Simulation summary

DFT-r2SCAN run on Y3ThN3F2 [R3m] finished: formation energy per atom = -2.6 eV/atom
r2SCAN+rVV10 run on BeAl2GeAs4 [I-4] finished: formation energy per atom = -0.4 eV/atom
r2SCAN+rVV10 run on Pt4AlTe4Br3 [P-3m1] finished: formation energy per atom = -0.5 eV/atom
DFT-r2SCAN run on MnAu5In [Cm] finished: formation energy per atom = -0.2 eV/atom
DFT-r2SCAN run on KTi20O8N16 [P-3m1] finished: formation energy per atom = -2.3 eV/atom
r2SCAN+U run on Y2CuO4 [Cmce] finished: formation energy per atom = -3.0 eV/atom
r2SCAN+rVV10 run on Y5SiTe4 [I4/m] finished: formation energy per atom = -1.5 eV/atom
DFT-r2SCAN run on Ca3Hf5Zr2N10 [R-3m] finished: formation energy per atom = -1.9 eV/atom
DFT-PBEsol run on CsSc16Te20 [P-6m2] finished: formation energy per atom = -1.2 eV/atom
DFT-r2SCAN run on Zr2Be2Cl [P63/mmc] finished: formation energy per atom = -0.7 eV/atom
DFT-HSE06 run on magnesium tantalate (MgTa2O6) [P-31m] finished: formation energy per atom = -2.9 eV/atom
r2SCAN+rVV10 run on PrClF2 [P-3m1] finished: formation energy per atom = -3.9 eV/atom